| crystal | space group | method | formation energy per atom [eV/atom] |
|---|---|---|---|
| trigonal NaInTiF6 | P312 | DFT (LDA) | -3.08 |